First-principles data

C24H22Na2O12P4 (P-1), (001) surface, ending in Na over O by r2SCAN+rVV10 => γ$_{surf}$ 0.51 J/m²